LaRh2Si2 in I4/mmm by r2SCAN (remark: without LO-TO splitting) => highest-frequency Γ mode without LO–TO splitting 343 cm⁻¹